DFT results

compound & space group & system & functional & remark & result \\
\hline
PbC$_{4}$O$_{4}$ & I4$_{1}$/amd & neutral oxygen self-interstitial, 36-atom supercell & r2SCAN+rVV10 & - & net spin magnetic moment per cell 2 μB; largest single-site spin moment (m$_{max}$) 1.568 μB \\
CuLaBaS$_{3}$ & Cmcm & - & PET-OMat-S+D3(BJ) (machine-learned potential) & - & bulk modulus B 52 GPa \\
orthorhombic InLaO$_{3}$ & - & rhenium on the indium site, 25% Re-doped & WC & - & net spin magnetic moment per cell 2 μB; largest single-site spin moment (m$_{max}$) 1.429 μB \\
In$_{2}$La$_{6}$CO & Fm$\bar{3}$m & zinc on the indium site, 1 of 8 replaced & PBEsol & doubtful & substitution energy E$_{sub}$ 1.3 eV \\
PtNb$_{4}$Ta$_{5}$(1 1 0) & P4/mmm & film thickness 9.3 Å & r2SCAN & - & surface formation energy 2.4 J/m² \\
Ni$_{3}$RuY$_{4}$(1 1 0) & P4/mmm & film thickness 7.1 Å & r2SCAN & - & average DOS within approximately ±0.2 eV of the Fermi level 0.859 states/eV per atom \\
Zn$_{4}$MoZr & F$\bar{4}$3m & - & r2SCAN+SOC & doubtful: the average over energy may be far from the value at the Fermi level itself, and can even change the other way & average DOS within approximately ±0.4 eV of the Fermi level 0.582 states/eV per atom \\
Ag$_{2}$GeTe$_{3}$(0 1 0) & Imm2 & film thickness 13.1 Å & r2SCAN & - & average nearest-neighbor distance ⟨d$_{NN}$⟩ 2.641 Å; height difference between the highest and lowest nuclei in the film 11.14 Å; smallest interatomic separation 2.549 Å \\
Cu$_{2}$Mg$_{2}$Ca & I4/mmm & - & mBEEF & - & average DOS within approximately ±0.4 eV of the Fermi level 0.438 states/eV per atom \\
NiAgCu2 & P4/mmm & Au substituting for Ni, 1 in 8 & r2SCAN+rVV10 & - & average DOS within approximately ±0.4 eV of the Fermi level 0.572 states/eV per atom \\
CuPdV$_{3}$ & I4mm & neutral palladium-site vacancy, 25-atom supercell & r2SCAN & - & average outward movement of the atoms coordinating the defect site -0.055 Å; largest atomic shift in the host crystal 0.204 Å \\
Al$_{5}$Ru$_{6}$Ti(0 1 0) & Cmmm & film thickness 19.0 Å & r2SCAN & - & average nearest-neighbor distance ⟨d$_{NN}$⟩ 2.573 Å; height difference between the highest and lowest nuclei in the film 16.90 Å; smallest interatomic separation 2.550 Å \\
ZnMoNb$_{2}$(1 1 0) & P4/mmm & film thickness 11.5 Å & LDA & - & average DOS within approximately ±0.2 eV of the Fermi level 0.780 states/eV per atom \\
NbCs$_{2}$OCl$_{5}$ & I4mm & neutral cesium-site vacancy, 36-atom supercell & HSE06 & - & calculated largest spacing between adjacent energy levels near the Fermi level 3.148 eV; net spin magnetic moment per cell 1 μB; largest single-site spin moment (m$_{max}$) 0.252 μB \\
Bi$_{2}$MnGeS$_{6}$ & R3 & neutral manganese on the bismuth site (site 2 of 2), 30-atom supercell & r2SCAN & not the ground state; doubtful: the moment doesn't fit the electron count, so bands are partly filled on this k-mesh & net spin magnetic moment per cell 15.12 μB; largest single-site spin moment (m$_{max}$) 4.327 μB \\
Mn2Pd3Ag4Au2 & C2/m & - & PBEsol & - & average DOS within approximately ±0.4 eV of the Fermi level 0.386 states/eV per atom; DOS spin polarization near E$_{F}$ -26.04 %; largest single-site spin moment (m$_{max}$) 4.036 μB; Mn$_{2}$Pd$_{3}$Au$_{6}$–Mn$_{2}$Pd$_{3}$Ag$_{6}$ mixing energy (C2/m endmembers as reference) -20.55 meV per atom \\
Cs3RbNa2As2 & P3m1 & - & r2SCAN & - & a 5.437 Å; cell parameter along the c axis 12.36 Å; calculated density 3.569 g/cc; average nearest-neighbor distance ⟨d$_{NN}$⟩ 3.416 Å; smallest interatomic separation 3.139 Å \\
InZnHf$_{4}$N$_{2}$ & P$\bar{6}$m2 & neutral hafnium on the indium site, 32-atom supercell & r2SCAN & - & average outward movement of the atoms coordinating the defect site 0.011 Å; largest atomic shift in the host crystal 0.051 Å \\
Zn$_{2}$Ti$_{2}$In$_{3}$ScN$_{2}$ & Fmmm & - & PET-OMat-S (machine-learned potential) & - & frequency of the highest optical mode at Γ in the computed cell 566.6 1/cm \\
Ge$_{5}$Si$_{2}$C & Cmm2 & neutral interstitial copper atom, 32-atom supercell & rMS-RPBEl & - & average DOS within approximately ±0.4 eV of the Fermi level 0.183 states/eV per atom \\
Ti$_{2}$CSn & C2/m & - & LDA & - & atomic volume 14 Å3/atom \\
WMoIr3Co3 & P-6m2 & Mn substituting for Co, 1 in 9 & r2SCAN & - & a 5.378 Å; cell parameter along the c axis 4.278 Å; average distance from the impurity site to the 12 nearest atoms 2.689 Å; ΔV$_{atom}$/V$_{atom}$ 0.821 % \\
Pd$_{3}$Co$_{4}$(1 0 0) & Immm & film thickness 3.9 Å & PBEsol & - & surface formation energy 2.3 J/m² \\
Hf3ZrS8 & - & Te substituting for S (next to 2 Hf and 1 Zr) in a sheet, 1 in 24 & mTASK & - & ionization potential 6.6 eV \\